{"formula": "tetragonal sodium barium tantalum oxide NaBaTa2O6", "sg": "P4/mmm", "xc": "r2SCAN meta-GGA", "E_f [eV atom⁻¹]": -3.02}
{"formula": "Ba3Sr4O7", "sg": "Immm", "xc": "optB88-vdW", "remark": "doubtful: it includes the strain energy of another functional's geometry", "E_f [eV atom⁻¹]": -3.08}